Simulation summary

Q: What does PBE give for ordered Ba0.5Ca0.5Mg2P2 (P2/m)?
A: The directional harmonic mean hole mass ⟨1/m_h*⟩⁻¹ is 0.358 m_e.

Task: estimate the PBE result for AlYO3 (Cm).
Answer: directional harmonic mean hole mass ⟨1/m_h*⟩⁻¹ 2.634 m_e

Task: estimate the PBE result for TiSi2O6 (C222) (biaxial ε_∥ = +1.5%, (001) plane) (remark: doubtful).
Answer: directional harmonic mean hole mass ⟨1/m_h*⟩⁻¹ 2.300 m_e

Q: What does LDA give for SnCdO2 (P4/nmm) (cell parameters taken from MgSnO2)?
A: The directional harmonic mean hole mass ⟨1/m_h*⟩⁻¹ is 0.438 m_e.

Q: What does PBE give for SnCoNa2O4 (C2/m) ((001) biaxial strain, ε_∥ = +2%, ε_⊥ = 0) (remark: doubtful: the gap is so narrow that the bands may be inverted)?
A: The directional harmonic mean hole mass ⟨1/m_h*⟩⁻¹ is 6.219 m_e.

Task: estimate the r2SCAN result for LiNa5S6 (Amm2).
Answer: directional harmonic mean hole mass ⟨1/m_h*⟩⁻¹ 0.951 m_e

Q: What does PBEsol give for Ti3SrBa2O9 (P4mm) (biaxial ε_∥ = +0.8%, (001) plane)?
A: The directional harmonic mean hole mass ⟨1/m_h*⟩⁻¹ is 1.227 m_e.

Q: What does PBE give for Pb2HfTiO6 (Fm-3m)?
A: The directional harmonic mean hole mass ⟨1/m_h*⟩⁻¹ is 0.451 m_e.

Task: estimate the r2SCAN result for ordered AlP0.8As0.2 (Imm2) (-2% axial strain in the [100] direction).
Answer: directional harmonic mean hole mass ⟨1/m_h*⟩⁻¹ 0.428 m_e, E_strain 3.681 meV atom⁻¹ and σ (uniaxial, tension positive) -2.765 GPa

Q: What does PBE+D3(BJ) give for ordered W0.5Mo0.5S2 (P-6m2) (under 1.5 GPa)?
A: The directional harmonic mean hole mass ⟨1/m_h*⟩⁻¹ is 0.623 m_e.

Task: estimate the r2SCAN result for AgBr (Cmcm).
Answer: directional harmonic mean hole mass ⟨1/m_h*⟩⁻¹ 0.779 m_e
In the lab, AgBr (Fm-3m) shows a hole mass of 1.11 m_e (weighted average).

Q: What does LDA give for KCsHCl (P4mm) (+2.4% axial strain in the [001] direction) (remark: doubtful)?
A: The directional harmonic mean hole mass ⟨1/m_h*⟩⁻¹ is 1.093 m_e.

Q: What does rev-vdW-DF2 give for In2SeS (Pnma)?
A: The directional harmonic mean hole mass ⟨1/m_h*⟩⁻¹ is 0.160 m_e and the ΔE vs. Pm order is 0.562 meV atom⁻¹.

Task: estimate the PBEsol+D3 result for ordered InGa0.5Al0.5O3 (P-6m2).
Answer: directional harmonic mean hole mass ⟨1/m_h*⟩⁻¹ 1.671 m_e

Task: estimate the GLLB-SC result for B4N3P (R-3m) (+3% [1-100]/[11-20] shear strain).
Answer: directional harmonic mean hole mass ⟨1/m_h*⟩⁻¹ 1.193 m_e

Task: estimate the PBE+D3(BJ) result for SnSi5C6 (R3) (biaxial ε_∥ = +0.8%, (0001) plane).
Answer: directional harmonic mean hole mass ⟨1/m_h*⟩⁻¹ 0.619 m_e

Task: estimate the LDA result for AuAlC2O6 (R-3) (remark: doubtful).
Answer: directional harmonic mean hole mass ⟨1/m_h*⟩⁻¹ 2.795 m_e

Q: What does rev-vdW-DF2 give for HfSiC2 (P3m1)?
A: The directional harmonic mean hole mass ⟨1/m_h*⟩⁻¹ is 1.081 m_e.

Task: estimate the WC result for PbCu2GeS4 (I-4) (biaxial ε_∥ = +1.2%, (001) plane).
Answer: directional harmonic mean hole mass ⟨1/m_h*⟩⁻¹ 0.790 m_e

Q: What does LDA give for WSn3Pb3O12 (R3)?
A: The directional harmonic mean hole mass ⟨1/m_h*⟩⁻¹ is 2.988 m_e.

Q: What does r2SCAN+D3(BJ) give for ordered AlSe0.75S0.25 (P3m1) (biaxial ε_∥ = +0.8%, (0001) plane)?
A: The directional harmonic mean hole mass ⟨1/m_h*⟩⁻¹ is 0.542 m_e, the E_strain is 1.176 meV atom⁻¹ and the average in-plane normal stress (+ tensile, − compressive) is 1.006 GPa.

Q: What does PBEsol give for ordered CsAl0.5Ga0.5S2 (C2) (biaxial ε_∥ = +2.4%, (001) plane) (remark: doubtful)?
A: The directional harmonic mean hole mass ⟨1/m_h*⟩⁻¹ is 2.410 m_e.

Q: What does LAK give for ordered AlP0.6As0.4 (I-4m2)?
A: The directional harmonic mean hole mass ⟨1/m_h*⟩⁻¹ is 0.375 m_e.

Q: What does LDA give for Sn2YKO6 (P4/mmm)?
A: The directional harmonic mean hole mass ⟨1/m_h*⟩⁻¹ is 1.529 m_e.